Simulation summary

PtCoZnGa (F-43m) was studied in r2SCAN (remark: not the ground state), where its calculated density equals 12.07 g cm⁻³, its average nearest-neighbour interatomic distance equals 2.590 angstrom, its lattice constant a equals 5.982 angstrom and its ⟨dNN⟩ (Pt site, 8-fold coordination) equals 2.590 angstrom.
Within r2SCAN+D3(BJ), ZrTiPSe2 (P2/m) is found to have a calculated density of 5.271 g cm⁻³, an average nearest-neighbour interatomic distance of 2.567 angstrom, a lattice constant a of 6.292 angstrom, a cell length b of 3.631 angstrom, a c-axis length of 9.288 angstrom and a β (conventional cell) of 103.1 deg.
Within HSE06, YVS4 (I41/a) is found to have a calculated density of 3.442 g cm⁻³, an average nearest-neighbour interatomic distance of 2.258 angstrom, a lattice constant a of 6.073 angstrom, a c-axis length of 14.03 angstrom and an average S-site bond length (first coordination sphere) of 2.145 angstrom.
Within HSE06, RbICl2 (P63/mmc) is found to have a calculated density of 2.452 g cm⁻³, an average nearest-neighbour interatomic distance of 2.754 angstrom, a lattice constant a of 5.338 angstrom, a c-axis length of 15.55 angstrom and a ⟨dNN⟩ (Rb site, 6-fold coordination) of 3.358 angstrom.